DFT results

formula  symmetry  method  remark  ω_max(Γ) [cm^-1]
AlNiRuNb  F-43m  HSE06  without LO-TO splitting  298
MgCaSe2  Cmcm  PET-OMAD-S+D3(BJ) (machine-learned potential)  without LO-TO splitting  320